Calculated properties

compound & case & functional & height difference Δz between the highest and lowest atoms [Å] & average nearest-neighbor outward relaxation at the defect site [Å] & displacement d$_{max}$ of the most displaced host atom [Å] \\
\hline
HfSSe & neutral S vacancy in a sheet, 36-atom cell & DFT (LDA) & 3.224 & 0.397 & 0.398 \\